DFT results

1. bilayer of WSiGeN4 (N-Ge-N-W-N-Si-N from the bottom) on WSi2N4 in AbBcBbA CbBaBbC stacking, site order bottom to top, uppercase = anion, coherently strained layers: rev-vdW-DF2 with spin-orbit coupling (remark: not checked against measurements) valence band maximum relative to the vacuum above (at Γ) -4.757 eV, share of the valence band maximum on layer 1 from the bottom 98 %, share of the valence band maximum on layer 2 from the bottom 2 %, conduction band minimum relative to the vacuum above (at K) -3.452 eV, share of the conduction band minimum on layer 1 from the bottom 0.00 %, share of the conduction band minimum on layer 2 from the bottom 100 %
2. a 6-layer stack of MoS2 in AbA BcB AbA CaC BcB CaC stacking, sites lettered from the bottom, anions in capitals: rev-vdW-DF2 (remark: not checked against measurements) valence band maximum relative to the vacuum above -5.447 eV, conduction band minimum relative to the vacuum above -4.582 eV
3. bilayer of MoSiGeN4 (N-Si-N-Mo-N-Ge-N from the bottom) on MoSiGeN4 (N-Ge-N-Mo-N-Si-N from the bottom) in AbBcBbA BaAcAaB stacking, atomic planes listed from the bottom, A/B/C for anions and a/b/c for cations: optB86b-vdW (remark: not checked against measurements) valence band maximum relative to the vacuum above -5.860 eV, conduction band minimum relative to the vacuum above -4.541 eV
4. bilayer of GaSe-type GaInS2 (S-In-Ga-S from the bottom) on GaSe-type GaInS2 (S-Ga-In-S from the bottom) in AbbA BaaB stacking, atomic planes listed from the bottom, A/B/C for anions and a/b/c for cations: rev-vdW-DF2 with spin-orbit coupling (remark: not checked against measurements) valence band maximum relative to the vacuum above (at 0.21 of the way from Γ to K) -6.093 eV, share of the valence band maximum on layer 1 from the bottom 50 %, share of the valence band maximum on layer 2 from the bottom 50 %, conduction band minimum relative to the vacuum above (at Γ) -4.678 eV, share of the conduction band minimum on layer 1 from the bottom 50 %, share of the conduction band minimum on layer 2 from the bottom 50 %
5. SnS-type Si2SSe monolayer, SiS side up and SiSe side down, polar input structure, geometry optimized: PBEsol (remark: not checked against measurements; another form is lower than the polar one) valence band maximum relative to the vacuum above -4.526 eV, conduction band minimum relative to the vacuum above -4.007 eV
6. an α-In2Se3-type monolayer of AlGaSSe2 (Se-Al-S-Ga-Se from the bottom), the polar form is the one with its fourfold metal below, in the reversed form with its fourfold metal above, on the polar form's lattice: r2SCAN+rVV10 (remark: not checked against measurements; the polar form has no barrier to reversal) valence band maximum relative to the vacuum above (at Γ) -4.962 eV, conduction band minimum relative to the vacuum above (at Γ) -3.199 eV
7. a bilayer of GaSe-type GaInSe2 (Se-Ga-In-Se from the bottom) on ZrSe2 in AbC BccB stacking, sites lettered from the bottom, anions in capitals, strained to a common lattice: r2SCAN+rVV10 (remark: not checked against measurements) valence band maximum relative to the vacuum above (at 0.18 of the way from Γ to K) -6.252 eV, share of the valence band maximum on layer 1 from the bottom 19 %, share of the valence band maximum on layer 2 from the bottom 81 %, conduction band minimum relative to the vacuum above (at M) -5.407 eV, share of the conduction band minimum on layer 1 from the bottom 99 %, share of the conduction band minimum on layer 2 from the bottom 1 %
8. a bilayer of WSiGeN4 (N-Si-N-W-N-Ge-N from the bottom) on MoSi2N4 in AbBcBbA BcCaCcB stacking, sites lettered from the bottom, anions in capitals, strained to a common lattice: rev-vdW-DF2 with spin-orbit coupling (remark: not checked against measurements) valence band maximum relative to the vacuum above (at Γ) -5.832 eV, share of the valence band maximum on layer 1 from the bottom 36 %, share of the valence band maximum on layer 2 from the bottom 64 %, conduction band minimum relative to the vacuum above (at K) -4.347 eV, share of the conduction band minimum on layer 1 from the bottom 100 %, share of the conduction band minimum on layer 2 from the bottom 0.00 %